Simulation summary

Crystal & Space group & System & Functional & Ionization energy [eV] \\
\hline
Ba₄Zr₃TiO₁₂(101) slab & P4/mmm & terminated by O (out of ZrO₂), with Ba (out of BaO), O (out of TiO₂), Ba (out of BaO) and ZrO₂ beneath, from the bulk band edges & HSE06 & 5.15 \\
AuI & P42/ncm & (001) surface, ending in I over 2 Au, from the bulk band edges & HSE06 & 5.32 \\
Cd₄ZnS₅(112̄0) slab & R3m & Cd₄ZnS₅-terminated, with Cd₄ZnS₅ beneath, from the bulk band edges & HSE06 & 6.51 \\
α-hexacelsian (BaAl₂Si₂O₈) & - & (0001) slab, terminated by a half layer of Ba, with 3 O beneath, from the bulk band edges & r²SCAN & 5.47 \\